First-principles data

(001) face of monoclinic HfO₂, reconstructed while bare and then modified by replacing O with 2 Cl at 5.7 per nm², recoil ejection of HfCl from the surface, kick along the outward normal to the group HfCl as a whole, which has 2 Hf-O and 3 Hf-Cl bonds to the surface and whose Hf lies 2.26 Å below the highest atom, 1.06 nm² cell at 0 K, one trajectory after a recoil of 10.42 eV, the departing fragment being the kicked atoms with any ligands that hung on them, less any that have broken away by r2SCAN molecular dynamics (remark: may be off, as the trajectory didn't conserve energy well) → normal kinetic energy of the departing fragment at 17.04 fs 8.83 eV, normal kinetic energy of the departing fragment at 38.04 fs 5.43 eV, normal kinetic energy of the departing fragment at 63.63 fs 2.49 eV, normal kinetic energy of the departing fragment at 103.21 fs 0.92 eV, normal kinetic energy of the departing fragment at 161.8 fs 0.74 eV, normal kinetic energy of the departing fragment at 239.96 fs 0.33 eV